Calculated properties

LAK run on Al_N in the TiN(001)/m-HfO2(010)/TiN(001) stack with 3.7 excess O per nm², interface 1, 2.4 Å from the electrode's outer plane, site bound to 5 Ti, 9.4×10¹³ /cm² (remark: one site in one model; the defect moves or rebonds away from this site; includes a wider rearrangement of the stack; not checked against measurements) finished: formation energy at the electrode's Fermi level (against fcc Al and N2 molecules) = 2.34 eV
a collision-limit estimate on ωB97M-V//PBE0-D3(BJ) run on gas-phase reaction ZnBr → Zn + Br (remark: not checked against measurements) finished: log10 of an upper bound on the high-pressure rate constant in s⁻¹ (200 °C) = -2.8, log10 of an upper bound on the high-pressure rate constant in s⁻¹ (300 °C) = 0.1, log10 of an upper bound on the high-pressure rate constant in s⁻¹ (400 °C) = 2.2
harmonic transition-state theory on r2SCAN+rVV10//rev-vdW-DF2 run on C–H activation step C5H6(a) → C5H5(a) + H(a) on the Si-terminated (110) facet of Mo3Si (remark: the same calculation in rev-vdW-DF2 missed its lab check on barriers) finished: log10 of the forward rate constant in s⁻¹ (200 °C) = 5.5, log10 of the forward rate constant in s⁻¹ (300 °C) = 6.9, log10 of the forward rate constant in s⁻¹ (400 °C) = 8.0, log10 of the backward rate constant in s⁻¹ (300 °C, per site at unit coverages) = 8.7, log10 of the reaction probability per collision from the gas (300 °C) = -0.1
r2SCAN+rVV10 run on magnesium-doped Hf0.5Zr0.5O2, antipolar orthorhombic phase (Pbca), 9.38% of cation sites doped, 4.69% of oxygen sites vacant as compensation, fully relaxed, single Zr15Hf14Mg3O61 SQS (remark: not checked against measurements) finished: shortest edge of the pseudocubic cell = 5.026 Å, middle edge of the pseudocubic cell = 5.080 Å, longest edge of the pseudocubic cell = 5.181 Å
r2SCAN + a Boltzmann size-effect model run on CrB-type ZrAl, monocrystalline with (100) top facet, current flow along [001], zero surface specularity (remark: not checked against measurements; its bulk resistivity comes from a calculation that missed its lab check) finished: square-wire resistivity at 295 K (5 nm wide) = 70.4 μΩ cm, square-wire resistivity at 295 K (10 nm wide) = 56.6 μΩ cm, square-wire resistivity at 295 K (20 nm wide) = 49.3 μΩ cm
RPBE//r2SCAN+rVV10 run on clean TiN(100), reaction benzaldehyde → C7H6O* (in which its C bonds to the surface's N), simulation cell cross-section 1.16 nm² (remark: r2SCAN+rVV10 missed its lab check on barriers) finished: activation barrier (from the adsorbed state) = 0.81 eV, transition-state energy (relative to the separated reactants) = 0.71 eV
PBEsol at r2SCAN's lattice run on baddeleyite-type hafnium oxide, N_i–Sn_Hf pair, C1 geometry, q = +1 finished: bond length N-O (the shortest at the defect) = 1.441 Å
HSE06//r2SCAN+rVV10 run on initially bare wurtzite ZnO(10-10) slab with 8.9 adsorbed HF per nm², 1.34 nm^2 surface supercell (remark: a rebuilt layer, which a real surface needn't reach) finished: highest occupied level of the slab's upper half (relative to vacuum) = -7.97 eV, lowest unoccupied level of the slab's upper half (relative to vacuum) = -4.82 eV
r2SCAN ΔSCF on r2SCAN+rVV10 geometries run on bare Cu(111) surface, surface Cu atom (bonded to 9 Cu, and to Al of the adsorbate; 0.1 Å above the adsorbate-free surface's top heavy atom; one of 2 alike) beside intact adsorbed AlBr3, at a coverage of 1.14/nm² (remark: its lab check passed, but had no case like this) finished: core-level Cu 2p3/2 binding energy (from the Fermi level, calibrated to one measured line) = 932.76 eV, core-level Cu 2p3/2 binding-energy shift (relative to the substrate's own line) = -0.04 eV, initial-state part of the Cu 2p3/2 shift (relative to the substrate's own line) = -0.04 eV, final-state (screening) part of the Cu 2p3/2 shift (relative to the substrate's own line) = 0.00 eV
r2SCAN-D4//PBE0-D3(BJ) run on gas-phase reaction CH3NCO → CH3 + NCO (remark: not checked against measurements) finished: reaction enthalpy at 298 K = 355.7 kJ/mol
DFT (r2SCAN) run on Ir (Fm-3m), Zn on Ir's site at the intrinsic stacking fault on (111) finished: Bader charge of Zn (on the site nearest the fault plane) = 0.70 e, distance from Zn to its nearest atom (on the site nearest the fault plane) = 2.723 Å, Bader charge of Zn (far from the fault) = 0.70 e, distance from Zn to its nearest atom (far from the fault) = 2.716 Å, relaxation volume (far from the fault) = -0.6 Å³
ωB97M-V//ωB97X-D3(BJ) run on gaseous CuCl(C2H4), name: chloro(ethylene)copper finished: change in the cation's energy on relaxing from the neutral's geometry = -0.06 eV, change in the anion's energy on relaxing from the neutral's geometry = -0.26 eV
LAK on r2SCAN geometries run on P42/mnm phase of SnO2 containing 1.1×10²¹ sulfur atoms per cm³ in place of 2.08% of its oxygen atoms, periodic array of neutral dopants, at the undoped r2SCAN lattice, site symmetry m, no spin-orbit coupling (remark: not checked against measurements) finished: calculated band gap of the undoped host = 2.197 eV
CCSD(T)//ωB97X-D3(BJ) run on the gas-phase dissociative electron attachment e⁻ + W(O)Me2 → W(O)Me⁻ + CH3 (remark: not checked against measurements; a ground state's spin is unsure) finished: thermochemical threshold energy at 0 K = 1.79 eV
transition-state theory on rev-vdW-DF2//r2SCAN+rVV10 run on non-crystalline SiO2 with 4.1 surface OH groups per square nanometer, reaction O-H* + Hf(NMe2)4 → O-Hf(NMe2)3* + HNMe2 (Hf(NMe2)4 = tetrakis(dimethylamido)hafnium) at a full inhibitor layer of acetic acid (bound by AcOH + OH* → C2H3O2* + H2O; 3.4 per nm²), less one molecule per cell,, 1.45 nm² periodic slab, gas held at 10 Pa (remark: not checked against measurements; one patch of a glass that a learned potential made; the slab has a lower form; with estimated vibrations) finished: Arrhenius activation energy of desorption of the gaseous product (250 °C) = 0.74 eV, log10 of the rate constant of desorption of the gaseous product in s⁻¹ (250 °C) = 9.7
transition-state theory on r2SCAN+rVV10 (no better than guessing on published processes) run on clean Ru(0001) compared with amorphous SiO2 with an OH density of 4.1 nm⁻², initial uptake of tetrakis(dimethylamido)titanium after the inhibitor aniline (100 Pa; a full layer wherever it stays), precursor pressure of 10 Pa (remark: this method missed its lab check on sticking probabilities; first steps on ideal surfaces, not a film's selectivity; one patch of a glass that a learned potential made; the slab has a lower form; this approach missed its lab check on selectivity; uptake on Ru(0001) may be too high; uptake on SiO2 may be too high) finished: log10 of the uptake rate on Ru(0001) over that on SiO2 (150 °C) = -5.7, log10 of the uptake rate on Ru(0001) over that on SiO2 (250 °C) = -6.7, log10 of the uptake rate on Ru(0001) over that on SiO2 (350 °C) = -6.7
rev-vdW-DF2//r2SCAN+rVV10 run on NH2/NH-terminated amorphous Si3N4 (4.3 NH2/nm², 4.3 NH/nm²), reaction N-H* + Ru(PhEt)(Et-chd) → N-Ru(Et-chd)(PhEt·H)* (Ru(PhEt)(Et-chd) = (1-ethyl-1,4-cyclohexadiene)(ethylbenzene)ruthenium) at a full inhibitor layer of butanal (bound by butanal → C4H8O*; 0.9 per nm²), simulation cell cross-section 1.16 nm² (remark: not checked against measurements; an unconfirmed saddle; its edge-sharing tetrahedra may be unusually reactive; one patch of a glass that a learned potential made; the slab has a lower form) finished: transition-state energy (relative to the separated reactants) = 1.17 eV, activation barrier (from the adsorbed state) = 2.11 eV, shift of the transition-state energy by the inhibitor (inhibited less uninhibited surface, each at its best site) = 0.12 eV
LAK run on orthorhombic copper germanium selenide, r2SCAN-relaxed structure, a < c < b (remark: its Fermi surface is small, so slight doping could change this greatly; it has a gap, or nearly one, in some functional, so may be no metal) finished: ballistic conductance per area (across the (111) plane) = 0.0552 ×10¹⁵ S/m²
LAK + a wind-force scattering model run on Ru (ruthenium) (P63/mmc), exchange of a solute Rh atom with a neighboring Ru vacancy, hop length 2.7 Å, hop vector (1, 1, 0) in units of the lattice vectors a, b, c (remark: the same calculation in r2SCAN missed its lab check; the calculated sign isn't robust; its sign is often wrong in transition metals) finished: electron-wind coefficient K, the wind's effective charge times the resistivity (negative if pushed along the electron flow) (current along the jump) = 2 μΩ cm
r2SCAN+rVV10 run on non-crystalline Al2O3 with 7.2 surface OH groups per square nanometer, reaction [C2H2N3]* + Mo(CO)6 → [C2H2N3]Mo(CO)5* + CO at a full inhibitor layer of 1,2,4-triazole (bound by triazole + OH* → C2H2N3* + H2O; 2.7 per nm²), less one molecule per cell,, simulation cell cross-section 1.11 nm² (remark: not checked against measurements; one patch of a glass that a learned potential made; the separated products may be too high; the slab has a lower form) finished: reaction energy (from the separated reactants to the separated products) = 0.17 eV
DFT-PBEsol run on pristine Si(001)(2×1), band of the rock of SiH3 bonded to C (mixed with the motion of the slab's own bonds; skeletal bend at C bonded to four Si; the lower in wavenumber of 2 such; one mode per cell) at the reacting site after the step SiH4(g) → SiH3* + H* (at the two atoms of one dimer (bare Si and bare C)), supercell cross-section 2.4 nm² (remark: not checked against measurements; the product may have lower forms; rough, from few k-points) finished: infrared intensity (per cell, summed over both in-plane directions) = 100 km/mol
HSE06 on r2SCAN geometries run on amorphous 4:2:3 indium-gallium-zinc oxide, O atom (bonded to 1 In, 1 Ga and 1 Zn; 2.75 Å from the defect) at interstitial H (charge -1; as H on metal; nearest metals Zn at 1.6 Å, Zn at 2.0 Å, Ga at 2.5 Å, In at 3.2 Å and In at 3.2 Å) (remark: such values missed their lab check; a learned potential made the glass; usually not the lowest form at this charge) finished: quadrupole coupling C_Q of ¹⁷O = -2.93 MHz
RPBE//r2SCAN+rVV10 run on (010) surface of YF3, reaction Y* + 3 F* → Y vacancy + YF3(g) at a top Y atom (originally bonded to 8 F), 1.66 nm^2 surface supercell (remark: not checked against measurements) finished: desorption energy of the etch product = 3.51 eV
HSE06 ΔSCF on r2SCAN geometries run on amorphous In-Ga-Zn oxide (In:Ga:Zn = 2:1:3), Zn atom (neighbours O at 1.91, 1.95 and 2.09 Å; H at 1.67 Å; nearest metal Zn at 2.91 Å; 1.67 Å from the defect) at interstitial H (charge -1; as H on metal; nearest metals Zn at 1.7 Å, In at 2.0 Å, Zn at 3.0 Å, In at 3.0 Å and Zn at 3.5 Å) (remark: not checked against measurements; a learned potential made the glass; usually not the lowest form at this charge; without the cell's charged background, about 0.2 eV higher per unit of positive charge) finished: core-level Zn 2p binding-energy shift (relative to its element's mean in the defect-free film) = -0.39 eV